First-principles data

formula  case  theory  remark  bond length averaged over cation layer 1 as counted from each of the two surfaces [angstrom]  bond length averaged over cation layer 2 as counted from each of the two surfaces [angstrom]  bond length averaged over cation layer 3 as counted from each of the two surfaces [angstrom]  bond length averaged over cation layer 4 as counted from each of the two surfaces [angstrom]
polar o-phase (Pca21) HfO₂ (010) film with 8 layers of metal ions and vacuum on both sides  polar axis c, in-plane lattice relaxed, with areas as cut, bare  r2SCAN+rVV10  not checked against measurements  2.075  2.128  2.136  2.132